Calculated properties

| Formula | System | Theory | Remark | Result |
|---|---|---|---|---|
| hydroxylated monoclinic HfO2(-111), with 2.3 terminal OH and 2.3 bridging OH per nm² | O atom (in C9H17HfN2O3; bonded to 2 O) of the adsorbed product of the step O-Hf(C5H5)(NMe2)2* + O3 → O-Hf(NMe2)2(C5H5O3)* (earlier: HfCp(NMe2)3 binds at O-H and loses NMe2 as HNMe2), coverage 0.76 per nm² | r2SCAN ΔSCF on r2SCAN+rVV10 geometries | not checked against measurements; the product may have lower forms | initial-state part of the O 1s shift (relative to O bonded to 2 O in gaseous O3) -5.20 eV |
| α-cristobalite SiO2(101) surface with 4.9 single silanol groups per nm² | O atom (in H3O3Si; bonded to H and O; accepting an H bond from O, donating an H bond to O) of the adsorbed product of the step O-SiH3* + O3 → O-SiH2(OOOH)* (earlier: SiH3(NiPr2) binds at O-H and loses NiPr2 as HNiPr2), coverage 0.61 per nm² | r2SCAN ΔSCF on r2SCAN+rVV10 geometries | not checked against measurements; the product may have lower forms | initial-state part of the O 1s XPS chemical shift relative to oxygen bonded to one neighboring oxygen in O3 vapor -0.88 eV |
| hydroxylated hexagonal La2O3(0001), with 10.0 OH per nm² | surface O atom (bonded to 3 La, and to Hf of the adsorbate; 0.9 Å below the adsorbate-free surface's top heavy atom) beside the adsorbed product of the step O-H* + HfCl4 → O-HfCl3* + HCl, coverage 0.83 per nm² | r2SCAN ΔSCF on r2SCAN+rVV10 geometries | its lab check passed, but had no case like this; one of several forms of this termination; the surface is metastable, as it has a lower form; the substrate's O line converged slowly; the product may have lower forms | initial-state component of the O 1s binding energy shift with respect to the substrate line 0.66 eV |
| bare a-InGaZnO4 | O atom (bonded to Ru, and to In of the surface) of intact adsorbed RuO4, coverage 0.86 per nm² | r2SCAN ΔSCF on r2SCAN+rVV10 geometries | its lab check passed, but had no case like this; one small patch, and a learned potential made the glass | initial-state component of the O 1s binding energy shift with respect to the substrate line 1.44 eV |
| α-Al2O3(0001) after fluorination, with 15.3 F atoms/nm² in bridge sites | O atom (bonded to F and 2 Al of the surface) of reacted atomic O (turned into FO (with F from the slab, on Al)), coverage 0.73 per nm² | r2SCAN ΔSCF on r2SCAN+rVV10 geometries | not checked against measurements; other products may be lower | initial-state O 1s chemical shift referenced to O bonded to 2 H atoms in the free H2O molecule 3.32 eV |
| Si(100)(2×1) with 0.5 ML NH2 and 0.5 ML H paired on each dimer, with NH2 confined to one side of the row | O atom (bonded to Mo; one of 2 alike) of intact adsorbed MoO2Cl2, coverage 0.85 per nm² | r2SCAN ΔSCF on r2SCAN+rVV10 geometries | not checked against measurements; at best metastable, as a reacted form is lower | initial-state O 1s chemical shift referenced to Mo-bonded O in the free MoO2Cl2 molecule -1.81 eV |